Simulation summary

[r2SCAN+rVV10] Zn2Y5Te2 [Cmce, orthorhombic]: electric field gradient Vzz at Zn = 2.56 ×10²¹ V/m², (Vxx − Vyy)/Vzz at the Zn site = 0.46, magnitude of the Zn quadrupole coupling constant = 7.55 MHz, max. NQR freq. (Zn) = 2.18 MHz, electric field gradient Vzz at Te = -3.52 ×10²¹ V/m², (Vxx − Vyy)/Vzz at the Te site = 0.61
[r2SCAN+U] Ta5CeK2O15 [P4/mbm, tetragonal]: electric field gradient Vzz at K = 1.68 ×10²¹ V/m², (Vxx − Vyy)/Vzz at the K site = 0.42, magnitude of the K quadrupole coupling constant = 2.45 MHz, max. NQR freq. (K) = 1.26 MHz
[r2SCAN meta-GGA] Sn5Cu3Sr2 [Ibam, orthorhombic]: electric field gradient Vzz at Sr = 1.94 ×10²¹ V/m², (Vxx − Vyy)/Vzz at the Sr site = 0.22, magnitude of the Sr quadrupole coupling constant = 14.3 MHz, max. NQR freq. (Sr) = 2.38 MHz
[r2SCAN+rVV10] C7H11NOS [P-1, triclinic]: electric field gradient Vzz at O = -13.0 ×10²¹ V/m², (Vxx − Vyy)/Vzz at the O site = 0.53, magnitude of the O quadrupole coupling constant = 8.05 MHz, max. NQR freq. (O) = 2.30 MHz, electric field gradient Vzz at N = -6.58 ×10²¹ V/m², (Vxx − Vyy)/Vzz at the N site = 0.38
[r2SCAN meta-GGA] CuNi3La2Sb4 [P-4m2, tetragonal]: electric field gradient Vzz at La = 1.79 ×10²¹ V/m², (Vxx − Vyy)/Vzz at the La site = 0.96, magnitude of the La quadrupole coupling constant = 8.92 MHz, max. NQR freq. (La) = 1.72 MHz, electric field gradient Vzz at Cu = -0.81 ×10²¹ V/m², (Vxx − Vyy)/Vzz at the Cu site = 0.00
[r2SCAN meta-GGA] Ca2Ir2InGe3 [Cm]: electric field gradient Vzz at In = 9.93 ×10²¹ V/m², (Vxx − Vyy)/Vzz at the In site = 0.26, magnitude of the In quadrupole coupling constant = 185 MHz, max. NQR freq. (In) = 30.7 MHz
[r2SCAN meta-GGA] OsRbCsF6 [P312, trigonal]: electric field gradient Vzz at Cs = 1.17 ×10²¹ V/m², (Vxx − Vyy)/Vzz at the Cs site = 0.21, magnitude of the Cs quadrupole coupling constant = 0.097 MHz, max. NQR freq. (Cs) = 0.021 MHz, electric field gradient Vzz at Rb = 6.12 ×10²¹ V/m², (Vxx − Vyy)/Vzz at the Rb site = 0.04
[r2SCAN+rVV10] NbRbS3 [Cmc21, orthorhombic]: electric field gradient Vzz at Rb = 1.77 ×10²¹ V/m², (Vxx − Vyy)/Vzz at the Rb site = 0.27, magnitude of the Rb quadrupole coupling constant = 5.72 MHz, max. NQR freq. (Rb) = 2.90 MHz, electric field gradient Vzz at Nb = 8.59 ×10²¹ V/m², (Vxx − Vyy)/Vzz at the Nb site = 0.07
[r2SCAN meta-GGA] TaTiGe2As2 [P4mm, tetragonal]: electric field gradient Vzz at Ti = -1.89 ×10²¹ V/m², (Vxx − Vyy)/Vzz at the Ti site = 0.00, magnitude of the Ti quadrupole coupling constant = 11.3 MHz, max. NQR freq. (Ti) = 2.42 MHz, electric field gradient Vzz at Ta = -13.7 ×10²¹ V/m², (Vxx − Vyy)/Vzz at the Ta site = 0.00
[r2SCAN meta-GGA] AlAuSc4C2 [P-6m2, hexagonal]: electric field gradient Vzz at Al = -6.15 ×10²¹ V/m², (Vxx − Vyy)/Vzz at the Al site = 0.00, magnitude of the Al quadrupole coupling constant = 21.8 MHz, max. NQR freq. (Al) = 6.54 MHz, electric field gradient Vzz at C = 0.65 ×10²¹ V/m², (Vxx − Vyy)/Vzz at the C site = 0.00
[r2SCAN meta-GGA] Bi2ZnTi8 [C2/m, monoclinic]: electric field gradient Vzz at Zn = -0.73 ×10²¹ V/m², (Vxx − Vyy)/Vzz at the Zn site = 0.26, magnitude of the Zn quadrupole coupling constant = 2.16 MHz, max. NQR freq. (Zn) = 0.639 MHz, electric field gradient Vzz at Bi = 16.7 ×10²¹ V/m², (Vxx − Vyy)/Vzz at the Bi site = 0.08
[r2SCAN+rVV10] PaCsI6 [R-3m, rhombohedral]: electric field gradient Vzz at I = 13.7 ×10²¹ V/m², (Vxx − Vyy)/Vzz at the I site = 0.47, magnitude of the I quadrupole coupling constant = 229 MHz, max. NQR freq. (I) = 65.9 MHz
[r2SCAN meta-GGA] PaBi2K3O9 [P-3m1, trigonal]: electric field gradient Vzz at Bi = 1.65 ×10²¹ V/m², (Vxx − Vyy)/Vzz at the Bi site = 0.00, magnitude of the Bi quadrupole coupling constant = 16.8 MHz, max. NQR freq. (Bi) = 2.80 MHz
[r2SCAN+rVV10] C10H8Cu3I3N2S [P-1, triclinic]: electric field gradient Vzz at S = 16.1 ×10²¹ V/m², (Vxx − Vyy)/Vzz at the S site = 0.63, magnitude of the S quadrupole coupling constant = 27.0 MHz, max. NQR freq. (S) = 14.4 MHz
[r2SCAN+rVV10] Ta3CSe3 [R-3, rhombohedral]: electric field gradient Vzz at Ta = 20.7 ×10²¹ V/m², (Vxx − Vyy)/Vzz at the Ta site = 0.72, magnitude of the Ta quadrupole coupling constant = 1590 MHz, max. NQR freq. (Ta) = 322 MHz, electric field gradient Vzz at C = -0.24 ×10²¹ V/m², (Vxx − Vyy)/Vzz at the C site = 0.00
[r2SCAN meta-GGA] Pb2LiSbS4 [Imma, orthorhombic]: electric field gradient Vzz at Li = -0.03 ×10²¹ V/m², electric field gradient Vzz at Sb = -7.80 ×10²¹ V/m², (Vxx − Vyy)/Vzz at the Sb site = 0.03, magnitude of the Sb quadrupole coupling constant = 102 MHz, max. NQR freq. (Sb) = 30.7 MHz
[r2SCAN+rVV10] C12H14B2F8N2 [P21/c, monoclinic]: electric field gradient Vzz at B = -0.055 ×10²¹ V/m², (Vxx − Vyy)/Vzz at the B site = 0.99, magnitude of the B quadrupole coupling constant = 0.054 MHz, max. NQR freq. (B) = 0.031 MHz, electric field gradient Vzz at N = -1.43 ×10²¹ V/m², (Vxx − Vyy)/Vzz at the N site = 0.09
[r2SCAN+rVV10] C12H15NO8S [P21, monoclinic]: electric field gradient Vzz at N = -8.61 ×10²¹ V/m², (Vxx − Vyy)/Vzz at the N site = 0.14, magnitude of the N quadrupole coupling constant = 4.26 MHz, max. NQR freq. (N) = 3.35 MHz, electric field gradient Vzz at S = 7.83 ×10²¹ V/m², (Vxx − Vyy)/Vzz at the S site = 0.20
[r2SCAN+rVV10] ZrIn3Y3Se8 [R-3m, rhombohedral]: electric field gradient Vzz at Zr = -1.05 ×10²¹ V/m², (Vxx − Vyy)/Vzz at the Zr site = 0.00, magnitude of the Zr quadrupole coupling constant = 4.45 MHz, max. NQR freq. (Zr) = 1.33 MHz
[r2SCAN+rVV10] InAuLa2Te5 [Cmc21, orthorhombic]: electric field gradient Vzz at In = -4.33 ×10²¹ V/m², (Vxx − Vyy)/Vzz at the In site = 0.55, magnitude of the In quadrupole coupling constant = 80.9 MHz, max. NQR freq. (In) = 13.2 MHz
[r2SCAN meta-GGA] Be8CoTi3 [R3m, rhombohedral]: electric field gradient Vzz at Co = -0.87 ×10²¹ V/m², (Vxx − Vyy)/Vzz at the Co site = 0.00, magnitude of the Co quadrupole coupling constant = 8.86 MHz, max. NQR freq. (Co) = 1.90 MHz
[r2SCAN+U] MgV2P2O8 [C2/c, monoclinic]: electric field gradient Vzz at Mg = 1.07 ×10²¹ V/m², (Vxx − Vyy)/Vzz at the Mg site = 0.51, magnitude of the Mg quadrupole coupling constant = 5.14 MHz, max. NQR freq. (Mg) = 1.47 MHz
[r2SCAN+rVV10] NbK2Br6 [P21/c, monoclinic]: electric field gradient Vzz at K = 0.53 ×10²¹ V/m², (Vxx − Vyy)/Vzz at the K site = 0.53, magnitude of the K quadrupole coupling constant = 0.769 MHz, max. NQR freq. (K) = 0.402 MHz, electric field gradient Vzz at Nb = 11.5 ×10²¹ V/m², (Vxx − Vyy)/Vzz at the Nb site = 0.98
[r2SCAN+U] BaCoCO3F2 [P63, hexagonal]: electric field gradient Vzz at Ba = 3.24 ×10²¹ V/m², (Vxx − Vyy)/Vzz at the Ba site = 0.03, magnitude of the Ba quadrupole coupling constant = 18.5 MHz, max. NQR freq. (Ba) = 9.24 MHz, electric field gradient Vzz at Co = -7.42 ×10²¹ V/m², (Vxx − Vyy)/Vzz at the Co site = 0.01
[r2SCAN meta-GGA] Sr2ZnWO6 [Fm-3m]: electric field gradient Vzz at Sr = 0.00 ×10²¹ V/m², electric field gradient Vzz at Zn = 0.00 ×10²¹ V/m², electric field gradient Vzz at W = 0.00 ×10²¹ V/m², electric field gradient Vzz at O = 1.97 ×10²¹ V/m², (Vxx − Vyy)/Vzz at the O site = 0.00, magnitude of the O quadrupole coupling constant = 1.22 MHz
[r2SCAN+U] Cu3Ba2O4Cl2 [I4/mmm, tetragonal]: electric field gradient Vzz at Ba = -2.31 ×10²¹ V/m², (Vxx − Vyy)/Vzz at the Ba site = 0.01, magnitude of the Ba quadrupole coupling constant = 13.2 MHz, max. NQR freq. (Ba) = 6.60 MHz, electric field gradient Vzz at O = 8.39 ×10²¹ V/m², (Vxx − Vyy)/Vzz at the O site = 0.59
[r2SCAN meta-GGA] Ba3In2O5Cl2 [I4/mmm]: electric field gradient Vzz at In = 7.54 ×10²¹ V/m², (Vxx − Vyy)/Vzz at the In site = 0.00, magnitude of the In quadrupole coupling constant = 141 MHz, max. NQR freq. (In) = 23.5 MHz, electric field gradient Vzz at Cl = 1.96 ×10²¹ V/m², (Vxx − Vyy)/Vzz at the Cl site = 0.00
[r2SCAN+rVV10] Cs3NaAu2As2 [Pm]: electric field gradient Vzz at Na = 1.08 ×10²¹ V/m², (Vxx − Vyy)/Vzz at the Na site = 0.66, magnitude of the Na quadrupole coupling constant = 2.73 MHz, max. NQR freq. (Na) = 1.46 MHz
[r2SCAN meta-GGA] RhPSe [Pca21, orthorhombic]: electric field gradient Vzz at Rh = -3.13 ×10²¹ V/m², (Vxx − Vyy)/Vzz at the Rh site = 0.61, electric field gradient Vzz at P = 9.47 ×10²¹ V/m², (Vxx − Vyy)/Vzz at the P site = 0.04, electric field gradient Vzz at Se = 17.3 ×10²¹ V/m², (Vxx − Vyy)/Vzz at the Se site = 0.06
[r2SCAN meta-GGA] AgSnF5 [C2/c]: electric field gradient Vzz at Ag = 5.31 ×10²¹ V/m², (Vxx − Vyy)/Vzz at the Ag site = 0.67, electric field gradient Vzz at Sn = 19.4 ×10²¹ V/m², (Vxx − Vyy)/Vzz at the Sn site = 0.16
[r2SCAN meta-GGA] GaCu2Sc2 [Immm, orthorhombic]: electric field gradient Vzz at Sc = 0.76 ×10²¹ V/m², (Vxx − Vyy)/Vzz at the Sc site = 0.01, magnitude of the Sc quadrupole coupling constant = 4.02 MHz, max. NQR freq. (Sc) = 0.862 MHz, electric field gradient Vzz at Cu = 4.63 ×10²¹ V/m², (Vxx − Vyy)/Vzz at the Cu site = 0.24
[r2SCAN meta-GGA] Ni2Ti3Si4 [C2/m, monoclinic]: electric field gradient Vzz at Ni = 1.77 ×10²¹ V/m², (Vxx − Vyy)/Vzz at the Ni site = 0.97, magnitude of the Ni quadrupole coupling constant = 6.95 MHz, max. NQR freq. (Ni) = 3.99 MHz